hybrid DFT (HSE06) predicts that ordered FeSi0.875Ge0.125 [No. 146] (remark: doubtful: it includes the strain energy of another functional's geometry) has a FeSi–FeGe mixing energy (P213 endmembers as reference) of 51.30 meV atom⁻¹.